Q: What does MACE-MPA-0 (machine-learned potential) give for CoCu4In7 (space group Cmm2)?
A: The shear modulus (Hill average) is 16.11 GPa, the Young's modulus (Hill average) is 44.44 GPa, the Poisson's ratio (Hill average) is 0.380, the longitudinal speed of sound in a polycrystal is 3.212 km/s, the transverse speed of sound in a polycrystal is 1.415 km/s and the elastic Debye temperature is 177.6 K.

Q: What does MACE-MPA-0 (machine-learned potential) give for Hg2Zn3S2Te3 (space group R3m)?
A: The shear modulus (Hill average) is 16.23 GPa, the Young's modulus (Hill average) is 43.28 GPa, the elastic constant C11 is 66.15 GPa, the elastic constant C12 is 32.82 GPa, the elastic constant C13 is 26.58 GPa and the elastic constant C33 is 85.08 GPa.